Calculated properties

1. Cs3SbSe4 (space group I-43m): r2SCAN+rVV10 net magnetization 0.00 μB/atom
2. CuAsCl (space group P-3m1): r²SCAN net magnetization 0.00 μB/atom
3. Li3PbI5 (space group Cm): r2SCAN+rVV10 net magnetization 0.00 μB/atom
4. BiCsLiO4Rb (space group Cmc2_1): r²SCAN net magnetization 0.00 μB/atom
5. ordered LiMg0.5Zn0.5 (space group F-43m): r²SCAN net magnetization 0.00 μB/atom
6. Mg2RhPt (space group Fm-3m): GGA-PBEsol net magnetization 0.00 μB/atom
7. ordered K0.5Na2.5As (space group R-3m): r²SCAN net magnetization 0.00 μB/atom
8. BiO6W2 (space group P4/mmm): r²SCAN net magnetization 0.00 μB/atom
9. LiNa2O4V (space group I-4): r²SCAN net magnetization 0.00 μB/atom
10. AgCl2Na (space group P4/mmm): HSE06+D3 net magnetization 0.00 μB/atom
11. YSnSbO6 (space group P21/c): HSE net magnetization 0.00 μB/atom
12. AcBrSn (space group P4/nmm): r2SCAN+rVV10 net magnetization 0.00 μB/atom
13. orthorhombic SbZn: r2SCAN+rVV10 net magnetization 0.00 μB/atom
14. half-Heusler AsCdLi: r2SCAN+rVV10 net magnetization 0.00 μB/atom
15. K2O3Te (space group R3): r2SCAN+rVV10 net magnetization 0.00 μB/atom
16. BaKN4Nb2 (space group P4mm): r²SCAN net magnetization 0.00 μB/atom